Compound, Symmetry, System, Functional, Calculated band gap [eV], expt.
LiHSe, Ama2, -, hybrid DFT (HSE06), 3.70, -
rhombohedral HfNbBN, "R3m, No. 160", lattice parameters set to HfNbCN values, HSE12, 0.00, -
monoclinic AgGeSeS2, "C2/m, No. 12", "(001) biaxial strain, ε∥ = +3%, ε⊥ = 0", HSE06+D3(BJ), 0.00, -
rhombohedral GaBP2, "R3m, No. 160", -, r2SCAN50, 3.29, -
orthorhombic La2NiGe3, "Pmm2, No. 25", -, HSEsol, 0.00, "La2NiGe3 (AlB2-derived hexagonal): band gap = 0 eV (a metal, no gap)"
orthorhombic SrAu2CuGe, "Imm2, No. 44", lattice parameters set to SrAu2AgGe values, hybrid DFT (HSE06), 0.00, -
orthorhombic In4GaP4Sb, "Imm2, No. 44", -, N12-SX, 0.95, -
trigonal HfZr2SiC4, "P3m1, No. 156", ε_biax = -1.5% in the (11-20) plane, hybrid DFT (HSE06), 1.35, -